Calculated properties

- SrNbO3 (space group #62): r2SCAN minimum plasma energy ħω_p over all directions 4.68 eV, largest principal value of the plasma frequency tensor 4.76 eV, ħω_p,a 4.69 eV, ωp (E ∥ b) 4.76 eV, plasma energy along the c direction 4.68 eV, root-mean-square Fermi speed ⟨v_F²⟩^(1/2) 6.67 10⁵ m/s
- MnPd4Au4 (space group #139): r2SCAN minimum plasma energy ħω_p over all directions 6.25 eV, largest principal value of the plasma frequency tensor 6.38 eV, ħω_p,a 6.38 eV, ωp (E ∥ b) 6.38 eV, plasma energy along the c direction 6.25 eV, root-mean-square Fermi speed ⟨v_F²⟩^(1/2) 8.76 10⁵ m/s
- MnFeAl2 (space group P4/mmm): r2SCAN minimum plasma energy ħω_p over all directions 3.17 eV, largest principal value of the plasma frequency tensor 3.40 eV, ħω_p,a 3.17 eV, ωp (E ∥ b) 3.17 eV, plasma energy along the c direction 3.40 eV, root-mean-square Fermi speed ⟨v_F²⟩^(1/2) 3.46 10⁵ m/s
- LiCu6 (space group #148): r2SCAN minimum plasma energy ħω_p over all directions 7.48 eV, largest principal value of the plasma frequency tensor 7.53 eV, ħω_p,a 7.48 eV, ωp (E ∥ b) 7.48 eV, plasma energy along the c direction 7.53 eV, root-mean-square Fermi speed ⟨v_F²⟩^(1/2) 9.42 10⁵ m/s